Simulation summary

| Compound | Space group | System | Theory | Remark | Result |
|---|---|---|---|---|---|
| first intermediate in the aqueous cleavage of the Ge-S bond of Ge(OH)3-SGeH3 (a cluster model of sulfur-passivated germanium) by HF | - | 3 further explicit waters, etchant at 1 mol/L, associative path; at this point: adduct | B3LYP-D4/C-PCM | - | Ge-S distance (bond to the leaving group) 2.238 Å; Ge-F distance (new bond) 1.897 Å; angle between the new bond and the bond to the leaving group 94 degrees |
| pristine m-HfO2(-111) surface | - | band of the Mo-O stretch of O bonded to Mo (one mode per cell) at the reacting site after the step MoF6 → MoF5* + F*, cell area 1.3 nm² | r2SCAN+rVV10 | such values missed their lab check in r2SCAN+rVV10; other bonds also changed, which the equation doesn't show; the product may have lower forms | harmonic wavenumber 1062 cm-1 |
| aqueous [Hf(H3SiO4)2(OH)4]²⁻ | - | octahedral, singlet, ligand bound by 2 O, protonated at O ×6; ligand, in any protonation state: silicate | B3LYP-D4/C-PCM with 12 explicit outer waters | - | mean bond length from Hf to the ligand's O 2.125 Å; mean bond length from Hf to hydroxide 2.113 Å; number of hydrogen bonds donated to the outer waters 6; number of hydrogen bonds accepted from the outer waters 11 |
| gallium nitride (GaN) | P6_3mc, hexagonal | interstitial copper at an undissociated basal-plane screw dislocation, Burgers vector 1/3⟨11-20⟩, line along ⟨11-20⟩, core structure: shuffle set, in the middle of a six-membered ring, one defect per 12.7 Å of line | DFT-r2SCAN | this method missed its lab check in Si; the core shifts or is rebuilt, so it depends on the defects' spacing | binding energy to the dislocation (positive if they attract, charge +1) 1.93 eV |
| (0001) surface of β-Si3N4 terminated by NH2 (6.0 nm⁻²) and NH (6.0 nm⁻²) | - | etch step (*N)2(*NH)SiBr + HCl(g) → (*N)2SiBrCl···*NH2 (HCl adding across the Si-N back bond (to *NH)), 1.50 nm² surface cell | HSE06-D3(BJ)//r2SCAN+rVV10 | not checked against measurements; other bonds change too | reaction energy (from the separated reactants to the product) -0.57 eV |
| In-Ga-Zn oxide (amorphous, 1:4:1 metal atomic ratio) | - | Ga atom (bonded to 4 O; 3.95 Å from the defect) at an O vacancy (charge +2; the missing O was bonded to 2 Ga and 1 Zn; nearest metals Ga at 2.3 Å, Zn at 2.4 Å, Ga at 2.6 Å, Ga at 3.5 Å and Ga at 3.6 Å) | LAK on r2SCAN geometries | such values missed their lab check; a learned potential made the glass | quadrupole coupling C_Q of ⁷¹Ga -21.1 MHz |
| amorphous In-Zn oxide (In:Zn = 2:1) | - | H atom (neighbours In at 1.88 Å (which has 4 O), In at 1.95 Å (5 O); nearest O at 2.62 and 2.66 Å) at an O vacancy holding one H (charge +1; as H on metal; the missing O was bonded to 3 In; nearest metals In at 2.1 Å, In at 2.2 Å, In at 2.5 Å, Zn at 3.1 Å and Zn at 3.1 Å) | HSE06 on r2SCAN geometries | such values missed their lab check, which had only other elements; a learned potential made the glass | quadrupole coupling C_Q of ²H 0.040 MHz; field-gradient asymmetry η 0.77 |
| bare Si(100), with buckled dimers (p(2×2)) | - | reaction CoCp2 → Co(C5H5)* + C5H5* (dissociative adsorption), 1.18 nm² cell | r2SCAN+rVV10 | not checked against measurements | adsorption energy before reaction (negative if bound) -2.32 eV; reaction energy (from the separated reactants to the product, at the best site found) -3.02 eV |